Computed values

We ran r²SCAN+rVV10 on Nb$_2$MoO$_6$ [P2$_1$/c, #14] and found that its compression modulus is 251 GPa.
When CsUBr6 [R-3] is calculated with HSE, the calculated E$_{gap}$ is 2.9 eV.
When Zr$_3$InN [Pm$\bar{3}$m, #221] is calculated with r²SCAN, the ΔE$_f$ is -1.0 eV atom⁻¹.
We ran r²SCAN on NiRu5 [P-62m] and found that its crystal density is 11.98 g/cc, its signed distance to the hull of all other phases (positive above) is 54 meV per atom, its E$_{coh}$ per atom is 5.96 eV atom⁻¹ and its density of states at the Fermi level is 0.86 per eV per atom.
When a neutral Ge vacancy in In2GeSe [I-42d] is calculated with r²SCAN+rVV10, the vacancy-induced Δμ$_{tot}$ is 0.00 μB.
When Ag8Hg3PdGe4Te8S8 [C2] is calculated with r²SCAN+rVV10, the compression modulus is 45 GPa.
When Nd5Te7 [C2/m] is calculated with r²SCAN, the crystal elongation from the Wulff construction is 1.03, the degree of flatness of the equilibrium particle shape is 1.092, the percentage area of the main crystallographic form in the equilibrium habit is 56 %, the weighted surface energy γ̄ (Wulff shape) is 0.42 J/m2, the formation energy E$_f$ of 5 nm NPs is -1.583 eV atom⁻¹ and the degree of sphericity of the equilibrium crystal habit is 0.86.
When the (105) surface of Rh2Pt3 [I4/mmm] is calculated with RPBE, the adsorption energy of atomic hydrogen at the GGA-RPBE level is -0.42 eV, the adsorption energy of atomic sulfur at the GGA-RPBE level is -1.951 eV and the RPBE adsorption energy difference E$_{ads}$(H) − E$_{ads}$(S) is 1.53 eV.
When Ba$_6$Mn$_5$O$_{16}$ [Cmce, #64] is calculated with r²SCAN+U, the crystal density is 5.96 g/cc and the signed distance to the hull of all other phases (positive above) is -4 meV per atom.
When rock-salt NbC [Fm$\bar{3}$m, #225] is calculated with r²SCAN, the ΔE$_f$ is -0.6 eV atom⁻¹. As measured, it has a formation enthalpy of -33.7 kcal/mol, or -0.731 eV/atom (B1, 298 K).
When the (112) surface of CaPtZn2 [Cmcm] is calculated with r²SCAN, the vacuum work function is 3.5 eV.
We ran r²SCAN on Fe$_5$CoAl$_6$ [P2/m, #10] and found that its compression modulus is 118 GPa.
When a (10$\bar{1}$1)-oriented surface of Ni$_4$Ga$_3$Si [R3, #146] is calculated with r²SCAN, the adsorption energy of intact H$_2$ (r²SCAN) is -0.42 eV.
We ran HSE on Co8PdGe8Te7 [P1] and found that its calculated smallest direct band-gap energy E$_g$,dir is 0.60 eV.
When a (301)-oriented surface of Mn$_2$CoB$_2$ [P4/mbm, #127] is calculated with r²SCAN, the vacuum work function is 4.7 eV.
We ran r²SCAN on Pd$_5$TlSe [P4/mmm, #123] and found that its ΔE$_f$ is -0.3 eV atom⁻¹.
When Tl$_9$NdTe$_6$ [I4/m, #87] is calculated with HSE (remark: 4f levels left out), the calculated E$_{gap}$ is 0.7 eV.
When a (10$\bar{1}$0)-oriented surface of Ca$_7$Ru$_{16}$VO$_{48}$ [P$\bar{3}$1m, #162] is calculated with r²SCAN, the surface energy is 1.3 J/m2.
We ran r²SCAN on a (001)-oriented surface of Pd$_5$B [P2$_1$/c, #14] and found that its surface energy is 1.7 J/m2.
When Cd$_5$TeS$_4$ [I$\bar{4}$, #82] is calculated with HSE, the calculated smallest direct band-gap energy E$_g$,dir is 1.87 eV, the crystal density is 5.00 g/cc and the signed distance to the hull of all other phases (positive above) is 20 meV per atom. When CdS0.8Te0.2 (alloy, wurtzite, P63mc) is measured, the optical gap is 2.0 eV (film, direct allowed transition, optical transmission).
We ran the Wannier-Mott model (on r²SCAN's masses and permittivity) on Sc2S3 [Fddd] (remark: by the Wannier-Mott model) and found that its calculated binding energy of the exciton associated with the optical gap is 0.07 eV.
When Cd$_2$P$_2$O$_7$ [C2/c, #15] is calculated with r²SCAN, the compression modulus is 105 GPa.
We ran r²SCAN on a (0001)-oriented surface of Y$_3$InN$_2$ [P6$_3$/mmc, #194] and found that its surface energy is 1.5 J/m2.
When Rb$_2$CaBr$_4$ [I4/mmm, #139] is calculated with r²SCAN+rVV10, the ΔE$_f$ is -2.1 eV atom⁻¹.
We ran r²SCAN on KAgMg$_2$F$_6$ [P4/mmm, #123] and found that its magnetization M is 0.0 μB/atom.
When Hf2AlN MAX phase [P63/mmc] is calculated with LDA, the cell volume per atom is 15 A^3/atom.
When CaRh$_4$Ge$_6$ [I$\bar{4}$2m, #121] is calculated with GGA-PBEsol, the compression modulus is 141 GPa.
We ran r²SCAN on Zr4Pt2O [Fd-3m] and found that its ΔE$_f$ is -1.5 eV atom⁻¹.
When a (10$\bar{1}$0)-oriented surface of hexagonal FeInO$_3$ [P6$_3$/mmc, #194] is calculated with r²SCAN+U, the adsorption energy of atomic hydrogen on a surface anion is -1.21 eV.
We ran r²SCAN on DyTl$_3$ [Pm$\bar{3}$m, #221] and found that its crystal density is 12.27 g/cc, its signed distance to the hull of all other phases (positive above) is -22 meV per atom and its density of states at the Fermi level is 0.47 per eV per atom.
We ran r²SCAN on ErSi [Pnma, #62] and found that its compression modulus is 99 GPa.
We ran r²SCAN on Hg$_3$BeTe$_4$ [P$\bar{4}$3m, #215] and found that its r2SCAN electronic dielectric constant is 11.57.